Calculations on scandium-doped Hf₀.₅Zr₀.₅O₂ in the polar Pca2_1 phase, Sc on 6.25% of cation sites with compensating V_O on 1.56% of O sites ((111) film at -2% biaxial strain, one quasi-random Hf15Zr15Sc2O63 cell) with r²SCAN+rVV10 yield an average dynamical charge of Sc, Born (transverse) of 3.93 e, an average dynamical charge of Hf, Born (transverse) of 5.21 e, an average dynamical charge of Zr, Born (transverse) of 5.31 e and an average dynamical charge of O, Born (transverse) of -2.63 e. Calculations on Sc-substituted m-phase ZrO₂ (P21/c) with a Sc cation fraction of 6.25% and a compensating O-vacancy fraction of 1.56% (clamped to the polar phase's (111) plane at -1% biaxial strain, in its own lowest orientation, one quasi-random Zr30Sc2O63 cell) with r²SCAN+rVV10 (remark: the monoclinic phase is strongly distorted) yield an average dynamical charge of Sc, Born (transverse) of 3.94 e, an average dynamical charge of Zr, Born (transverse) of 5.31 e and an average dynamical charge of O, Born (transverse) of -2.65 e. Calculations on Sc-substituted m-phase Hf₀.₅Zr₀.₅O₂ (P21/c) with a Sc cation fraction of 12.5% and a compensating O-vacancy fraction of 3.12% (clamped to the polar phase's (001) plane at 0% biaxial strain, in its own lowest orientation, one quasi-random Hf14Zr14Sc4O62 cell) with r²SCAN+rVV10 yield an average dynamical charge of Sc, Born (transverse) of 3.88 e, an average dynamical charge of Hf, Born (transverse) of 5.12 e, an average dynamical charge of Zr, Born (transverse) of 5.18 e and an average dynamical charge of O, Born (transverse) of -2.58 e.